Computed values

Crystal	System	Method	Remark	Result
NH₂ on hydroxylated wz-ZnO(101̄0) (3.0 terminal OH, 3.0 bridging OH, 3.0 H₂O per nm²)	coverage 0.75 per nm², intact	r2SCAN+rVV10	not checked against measurements	adsorption energy (negative if bound) -0.53 eV
HfF₄ on amorphous Al₂O₃ with 7.2 OH/nm²	coverage 0.90 per nm², intact	HSE06-D3//r2SCAN+rVV10	not checked against measurements; one small patch, and a learned potential made the glass; the surface is metastable, as it has a lower form; a bond of the surface opens	adsorption energy (negative if bound) -2.82 eV
CHF3 adsorbed on amorphous HfO2 with 6.7 OH per nm²	coverage 0.84 per nm², intact	RPBE-D3//r2SCAN+rVV10	not checked against measurements; one small patch, and a learned potential made the glass	adsorption energy (negative if bound) -0.46 eV
Mo(NMe2)4 adsorbed on amorphous SiO2 with 4.1 OH per nm²	coverage 0.69 per nm², intact	rev-vdW-DF2//r2SCAN+rVV10	the same calculation in r2SCAN+rVV10 missed its lab check; one small patch, and a learned potential made the glass; the surface is metastable, as it has a lower form; at best metastable, as a reacted form is lower in r2SCAN+rVV10	adsorption energy (negative if bound) -1.27 eV
CF₄ on Ir(211)	-	rev-vdW-DF2	this method missed its lab check	adsorption energy (negative if bound) -0.18 eV; formation energy (against HF(g), CH4(g) and H2(g)) 2.33 eV
CH₄ on 1 ML H-capped Si(110) (one H atop each top Si)	coverage 0.80 per nm², intact	RPBE-D3//r2SCAN+rVV10	not checked against measurements	adsorption energy (negative if bound) -0.11 eV
Pt(MeCp)Me3 adsorbed on Ru(0001), with a quarter layer of O in hcp hollows (2×2)	coverage 0.99 per nm², intact	vdW-DF2	not checked against measurements; partly dissociated, with a bond stretched by over 18%	adsorption energy (negative if bound) -0.57 eV
N₂O/a-Si₃N₄ (4.3 NH₂ nm⁻², 4.3 NH nm⁻²)	coverage 0.86 per nm², intact	HSE06-D3//r2SCAN+rVV10	not checked against measurements; one small patch, and a learned potential made the glass; the surface is metastable, as it has a lower form	adsorption energy (negative if bound) -0.38 eV
benzaldehyde adsorbed on TiN(111), with a full layer of O in the places of the next N	coverage 1.08 per nm², intact	vdW-DF2	not checked against measurements; an idealized termination; a bond of the surface opens	adsorption energy (negative if bound) -1.54 eV
H₂O on Mo(110) with 10.7 preadsorbed F atoms per nm²	1.12 nm² cell	RPBE//rev-vdW-DF2	the same calculation in rev-vdW-DF2 missed its lab check on clean surfaces; the layer has a lower arrangement that the search missed	adsorption energy (negative if bound) -0.42 eV; change in adsorption energy from the clean surface (positive if weaker) -0.13 eV
Co(CO)₃(NO) adsorbate on the CoSi(100) slab with mixed Co–Si termination and a pre-existing Co adlayer of 20.5 atoms/nm²	1.17 nm² cell	rev-vdW-DF2	this method missed its lab check on clean surfaces; an adsorbed state may be short-lived; it may split as it lands	adsorption energy (negative if bound) -3.75 eV
Al(NMe2)3 adsorbed on bare anatase TiO2(101)	coverage 0.86 per nm², intact	rev-vdW-DF2//r2SCAN+rVV10	not checked against measurements; the gap nearly closes, so it's sensitive to the cell and method; counts from the monomer, though the vapour can be largely dimers; at best metastable, as a reacted form is lower in r2SCAN+rVV10	adsorption energy (negative if bound) -2.68 eV
atomic N adsorbed on hydroxylated bixbyite In2O3(111), with 3.4 bridging OH per nm²	coverage 0.56 per nm²	r2SCAN+rVV10	not checked against measurements; the gap nearly closes, so it's sensitive to the cell and method; a bond of the surface opens	adsorption energy (negative if bound) -2.10 eV; adsorption energy (against half a free N2 molecule) 2.70 eV
InMe3 adsorbed on Si0.5Ge0.5(100)-(2×1), with one Cl on each dimer atom	coverage 0.82 per nm², intact	ωB97M-V//r2SCAN+rVV10	not checked against measurements; partly dissociated, with a bond stretched by over 18%; one random arrangement of the alloy; at best metastable, as a reacted form is lower in r2SCAN+rVV10; a bond of the surface opens	adsorption energy (negative if bound) -0.55 eV
CO2 adsorbed on Ge(100)-(2×1), with one Cl on each dimer atom	coverage 0.78 per nm², intact	RPBE-D3//r2SCAN+rVV10	not checked against measurements	adsorption energy (negative if bound) -0.11 eV
CF₃COOH-adsorbed hydroxylated m-ZrO₂ (1̄11) surface, 4.5 bridging OH groups/nm²	coverage 0.75 per nm², intact	r2SCAN+rVV10	not checked against measurements; at best metastable, as a reacted form is lower in r2SCAN+rVV10; a bond of the surface opens	adsorption energy (negative if bound) -1.57 eV
RuCp2 adsorbed on bare C54-TiSi2(001)	coverage 0.64 per nm², intact	rev-vdW-DF2	not checked against measurements; partly dissociated, with a bond stretched by over 18%; the thin slab distorts; the surface is metastable, as it has a lower form	adsorption energy (negative if bound) -2.15 eV
SiH₄ on fluorinated r-GeO₂(110) with terminal and bridging F densities of 5.6 and 5.6 nm⁻²	coverage 0.93 per nm², intact	RPBE-D3//r2SCAN+rVV10	not checked against measurements; depends on the slab's thickness	adsorption energy (negative if bound) -0.17 eV
EtSH adsorbed on W(110), with half a layer of O in threefold hollows (2×1)	coverage 0.88 per nm², intact	rev-vdW-DF2	not checked against measurements; at best metastable, as a reacted form is lower in r2SCAN+rVV10	adsorption energy (negative if bound) -1.10 eV